## Ti2VC3 in Immm, (001) surface, 18.0 Å film
rev-vdW-DF2 results
DOS within ~0.2 eV of EF: 0.353 states/eV per atom

## YSc2In2N5 in I4mm, (110) surface, 4.7 Å film
PBE results
ionization potential (IP): 3.71 eV